DFT results

| Formula | System | Theory | Remark | Binding energy of the Ru 3d5/2 photoemission line (zero at the Fermi level, calibrated using one measured line) [eV] | Ru 3d5/2 BE shift from the substrate signal [eV] |
|---|---|---|---|---|---|
| bare Ru(0001) | surface Ru atom (bonded to H and 9 Ru, and to Si of the adsorbate; 0.1 Å above the adsorbate-free surface's top heavy atom; one of 3 alike) beside reacted SiH4 (split into SiH (on Ru) and 3 × H (on Ru)), coverage 0.99 per nm² | PBEsol ΔSCF on r²SCAN+rVV10 geometries | its lab check passed, but had no case like this; other products may be lower | 279.63 | -0.36 |